Simulation summary

SiO2 glass, one CO2 molecule, single-cell bottleneck in a ring containing 7 silicon and 7 oxygen atoms, center-to-nearest-atom distance 2.06 Å in the pristine glass, closest approach 2.55 Å between C and O, evaluated at the transition state by r2SCAN+rVV10 (remark: a learned potential made the glass) -> highest harmonic normal-mode frequency of the gas species with the glass network fixed 2400 cm^-1, 2nd highest harmonic frequency from the guest-only partial Hessian 1350 cm^-1, 3rd highest harmonic frequency of the guest (host atoms fixed) 630 cm^-1, 4th highest harmonic frequency of the guest (host atoms fixed) 630 cm^-1, 5th highest harmonic frequency of the guest (host atoms fixed) 260 cm^-1, 6th highest harmonic frequency of the guest (host atoms fixed) 180 cm^-1